DFT results

* H-terminated Si(001)-(2×1) under −3.0% biaxial strain, reaction PH3(g) + H* → PH2* + H2(g) (exchange with a surface group; the two bonds swap partners) at a surface Si atom, A = 2.22 nm² per surface cell: transition-state theory on ωB97M-V//r²SCAN+rVV10 with a CCSD(T) cluster correction (remark: not checked against measurements) base-10 logarithm of the per-site rate (s⁻¹, per free site) of barrier crossing from the gas at 1 Torr and 400 °C -14.3, base-10 logarithm of the per-site rate (s⁻¹, per free site) of barrier crossing from the gas at 1 Torr and 600 °C -10.3, base-10 logarithm of the per-site rate (s⁻¹, per free site) of barrier crossing from the gas at 1 Torr and 800 °C -7.8, base-10 logarithm of the per-site rate (s⁻¹, per free site) of barrier crossing from the gas at 1 Torr and 1000 °C -6.0, log10 of the surface reaction rate constant in s⁻¹, starting from the adsorbed state, at 400 °C -6.4
* hydroxylated (101) surface of α-cristobalite SiO<sub>2</sub>, 4.9 OH nm⁻², all single silanols, reaction O-Si(nPr)(OMe)2* + H2O → O-Si(nPr)(OH)(OMe)* + MeOH (co-reactant's ligand exchange; following O-H* + Si(nPr)(OMe)3 → O-Si(nPr)(OMe)2* + MeOH; the grafted Si is bonded to one O of the surface), A = 1.63 nm² per surface cell: transition-state theory on ωB97M-V//r²SCAN+rVV10 (remark: r2SCAN+rVV10 missed its lab check on barriers; a higher saddle may lie on the way) base-10 logarithm of the per-site rate (s⁻¹, per free site) of barrier crossing from the gas at 1 Torr and 100 °C -10.0, base-10 logarithm of the per-site rate (s⁻¹, per free site) of barrier crossing from the gas at 1 Torr and 200 °C -7.8, base-10 logarithm of the per-site rate (s⁻¹, per free site) of barrier crossing from the gas at 1 Torr and 300 °C -6.3, base-10 logarithm of the per-site rate (s⁻¹, per free site) of barrier crossing from the gas at 1 Torr and 400 °C -5.3, log10 of the surface reaction rate constant in s⁻¹, starting from the adsorbed state, at 100 °C -6.7, log10 of the surface reaction rate constant in s⁻¹, starting from the adsorbed state, at 200 °C -2.9